Computed values

When AuUGe (#194) is calculated with r²SCAN, the DOS at the Fermi level is 0.88 per eV per atom.
We ran r²SCAN on AlFe₁₄Si (#123) and found that its DOS at the Fermi level is 0.53 per eV per atom.
We ran r²SCAN on AlZn₂Sr₅ (#140) and found that its DOS at the Fermi level is 0.59 per eV per atom.
When AgTlCsCl₄ (#63) is calculated with r2SCAN+rVV10, the DOS at the Fermi level is 0.38 per eV per atom.
We ran r2SCAN+rVV10 on BaCaLa2Se4 (P2/m) and found that its DOS at the Fermi level is 0.44 per eV per atom.
We ran r²SCAN on Ga₄Co₅La₂ (#69) and found that its DOS at the Fermi level is 0.34 per eV per atom.
When Ag₂Pd₆P (#225) is calculated with r²SCAN, the DOS at the Fermi level is 0.35 per eV per atom.
We ran r²SCAN on RhNi₂ (#11) and found that its DOS at the Fermi level is 0.96 per eV per atom.